First-principles data

| Crystal | System | Theory | Remark | O-H stretching vibration wavenumber without anharmonic correction [1/cm] | Interatomic distance of the O–H bond [Å] | Bader charge of the hydrogen atom [e] |
|---|---|---|---|---|---|---|
| interstitial hydrogen in amorphous indium zinc oxide (In:Zn = 1:3) | charge -1, hydroxyl O bonded to Zn at 1.97, 2.17 and 2.37 Å, next O at 1.67 Å from H | r2SCAN | a learned potential made the glass; this method's wavenumbers just missed their lab check | 3265 | 0.985 | 0.60 |